DFT results

HSE06 hybrid DFT predicts that a thin (100)-oriented layer of dititanium carbide (about 10 Å thick, with Cr for the outermost Ti) has an electronic density of states near the Fermi level (within about 0.2 eV) of 0.296 states/eV per atom, a spin polarization P close to the Fermi level of 20.16 % and a maximum local spin moment of 2.821 μ_B.
DFT (PBEsol) predicts that Si_Ni^{0} (next to 12 Ni, 1 Si and 1 Y) in monoclinic YNi11Si (space group C2/m) (26-atom cell, from the pure elements) has a formation energy E_f of -1.66 eV.
GAM gives Pb5S3SeTe (space group Imm2) (remark: doubtful) a conduction-band effective mass of 0.18 mₑ.
r2SCAN meta-GGA predicts that F_O in cubic LaOH (space group F-43m) (1 in 8) has a lattice parameter a of 5.693 Å, an avg. dopant–NN distance (4 neighbors) of 2.549 Å and a volume change per atom of 1.036 %.
r2SCAN meta-GGA predicts that the (001) surface of Mg4Co (space group C2/c) (15.6 Å film) has an electronic density of states near the Fermi level (within about 0.2 eV) of 0.454 states/eV per atom, a spin polarization P close to the Fermi level of -19.06 % and a maximum local spin moment of 1.395 μ_B.
r2SCAN meta-GGA gives the cubic Cs2NaTiF6 (110) surface (space group Fm-3m) (9.3 Å film) an ionization potential of 2.64 eV.
r²SCAN+D3(BJ) gives monoclinic Y3Ru3Zn8 (space group C2/m) an electronic density of states near the Fermi level (within about 0.4 eV) of 0.555 states/eV per atom.
HSE06 hybrid DFT gives the (100) surface of YScTe (space group P4/nmm) (6.3 Å film) a vacuum work function of 3.37 eV.
HSE06+D3(BJ) predicts that S_Te in orthorhombic ordered ZnSe0.75Te0.25 (space group Pmm2) (1 in 4) has a computed widest DOS gap near the Fermi level EF of 2.443 eV and a computed energy gap between occupied and unoccupied states of 2.443 eV.
PET-MAD-S 1.6+D3(BJ) (machine-learned potential) gives triclinic MgHgZn2Te3Se (space group P1) a ΔHf of -0.65 eV atom⁻¹.
r2SCAN meta-GGA predicts that H substituting for O in KTaO3 (space group Pm-3m) (1 in 24) has a lattice parameter a of 3.992 Å, an avg. dopant–NN distance (2 neighbors) of 2.070 Å and a volume change per atom of 0.138 %.
r2SCAN meta-GGA gives the (10-10) surface of TaW6 (space group R-3) (10.3 Å film) a vacuum work function of 4.58 eV.